At the optPBE-vdW level, Rh2In3 in P-3m1 shows a N(E) within ~0.2 eV of E_F of 0.640 states/eV per atom. At the r²SCAN level, Ti4GeC2P in P-6m2 (+0.5% uniaxial strain along [11-20]) shows a N(E) within ~0.2 eV of E_F of 0.380 states/eV per atom, a total energy per atom referenced to zero strain of 0.280 meV atom⁻¹ and a longitudinal stress in uniaxial tension (+) or compression (−) of 1.350 GPa. According to LDA, Fe₂PtNi₅ in Cmmm (+1.5% (001) biaxial strain) has a N(E) within ~0.2 eV of E_F of 0.880 states/eV per atom, an electron spin polarization in an energy window around E_F of -60.43 % and a maximum local spin moment of 2.823 μ_B. At the r²SCAN level, HfFe₂Al in Fm3̄m (under uniaxial strain of +1% in the [110] direction) shows a N(E) within ~0.2 eV of E_F of 0.980 states/eV per atom, an average electron speed at the Fermi level of 2.388 10⁵ m/s, an electron spin polarization in an energy window around E_F of -46.44 %, a maximum local spin moment of 2.337 μ_B, a total energy per atom referenced to zero strain of -2.862 meV atom⁻¹ and a longitudinal stress in uniaxial tension (+) or compression (−) of -0.027 GPa.